DFT results

V3PtN (Pm-3m) | BEEF-vdW | bulk elastic modulus 242 GPa
Ni2Ga2Pb (P-3m1) | PBEsol | bulk elastic modulus 109 GPa
orthorhombic Ag3Cu3Pt2 (Fmmm) | PET-OMAD-S (machine-learned potential) | bulk elastic modulus 163 GPa
orthorhombic PtCuCo2W2Ti2 (Fmmm) | HSE06 | bulk elastic modulus 234 GPa
monoclinic Nb3Si5As (C2) | PET-OMat-S (machine-learned potential) | bulk elastic modulus 166 GPa
FeIr3 (P2/m) | PBEsol | bulk elastic modulus 315 GPa
cubic V4GeTe8 (F-43m) | PBEsol | bulk elastic modulus 57 GPa
tetragonal W3V (P4/mmm) | HSE12 | bulk elastic modulus 309 GPa
hexagonal Ga3Zn2Ca (P6/mmm) | PBEsol | bulk elastic modulus 62 GPa
NiBiTe (Pmn21) | PBEsol | bulk elastic modulus 87 GPa
orthorhombic MoHfN2 (Pnnm) | PET-MAD-S 1.6 (machine-learned potential) | bulk elastic modulus 301 GPa
tetragonal AuPtSr2 (P4/mmm) | PBEsol | bulk elastic modulus 53 GPa